Simulation summary

Within r2SCAN meta-GGA, CaSO3 in P21/c (remark: doubtful) is found to have a reciprocal of the direction-averaged inverse hole effective mass of 3.540 m_0.

Within PBE+U, K$_3$ScCo$_2$O$_6$ in Pnnm is found to have a lattice constant a of 6.914 Å, a unit cell dimension b of 10.09 Å and a unit-cell edge length c of 5.975 Å.

Within HSE06+D3(BJ), monoclinic ferrocene (C$_{10}$H$_{10}$Fe) (at a pressure of 2 GPa) is found to have a computed E$_g$ of 4.94 eV.

Within PET-OMat-S (machine-learned potential), SrAuP in P-6m2 is found to have a second-order elastic constant C$_{44}$ of 26.93 GPa, a Hill-averaged Poisson ratio of 0.283, a longitudinal wave velocity of the polycrystalline aggregate of 3.831 km s⁻¹, a shear sound speed (polycrystalline) of 2.109 km s⁻¹ and a Debye temperature from elastic constants of 243.8 K.

NbGeC$_2$ in P3m1 was studied in SevenNet-l3i5 (machine-learned potential), where its average volume per atom equals 13.4 A^3/atom.

Within optB88-vdW, BaPbCoGe$_2$ in I4mm is found to have an average volume per atom of 23.5 A^3/atom.

HfTiGe in P4/nmm was studied in HSE06 hybrid DFT, where its computed E$_g$ equals 0.00 eV.

Within SOGGA, beta-manganese monoboride (parallel spins) is found to have a largest single-site spin moment (m$_{max}$) of 1.801 Bohr magnetons.

Within r2SCAN meta-GGA, Ga$_2$AlSbSe$_3$ in Cm is found to have an E$_{form}$ of -0.61 eV/atom.

Within MGGAC, ordered SrS$_{0.2}$Se$_{0.8}$ in Immm is found to have a computed minimum vertical band gap of 3.273 eV.

Within r2SCAN meta-GGA, La4Ir3Cu in Pmm2 is found to have an E$_{form}$ of -0.68 eV/atom.

CdSnBi$_2$ in Pmmn was studied in revTPSS, where its electronic density of states near the Fermi level (within about 0.2 eV) equals 0.500 states/eV per atom.